Calculated properties

- monoclinic Y6Cu6InGe2 (C2/m): r2SCAN Ge–neighbour distance averaged over the 2 closest atoms 2.681 angstrom, In–neighbour distance averaged over the 2 closest atoms 2.728 angstrom
- monoclinic Si2GeC2 (Cm): r2SCAN Ge–neighbour distance averaged over the 2 closest atoms 2.137 angstrom, Si–neighbour distance averaged over the 2 closest atoms 1.914 angstrom
- orthorhombic Sr8Sn6SiGe (Fmm2): r2SCAN Ge–neighbour distance averaged over the 2 closest atoms 2.844 angstrom